a-InGaZnO₄ cooled at a rate of 270 × 10¹² K/s, In atom (bonded to 5 O; 3.90 Å from the defect) at an O vacancy holding two H (charge 0; as two H on metals; the missing O was bonded to 3 Zn; nearest metals Zn at 1.6 Å, Zn at 2.1 Å, Zn at 2.3 Å, Zn at 3.1 Å and In at 3.7 Å)
functional: r²SCAN
remark: not checked against measurements; a learned potential made the glass; with the core hole its sign may differ
initial-state In 1s core-level shift (CLS) from the mean In binding energy in the defect-free film: 0.20 eV
In 1s binding energy shift in the initial-state approximation, relative to the same atom without the defect: -0.07 eV